formula & system & theory & remark & defect diffusivity at 100 °C in charge state +2, as log10(D in cm²/s) & defect diffusivity at 200 °C in charge state +2, as log10(D in cm²/s) & defect diffusivity at 300 °C in charge state +2, as log10(D in cm²/s) & defect diffusivity at 400 °C in charge state +2, as log10(D in cm²/s) \\
\hline
V_O defect in amorphous InGaZnO$_{4}$ with a low density of 5.24 g/cm³ & mean over samples & HSE06 + transition-state theory with r2SCAN prefactors & a learned potential made the glass; not checked against measurements & -23.6 & -18.8 & -15.7 & -13.5 \\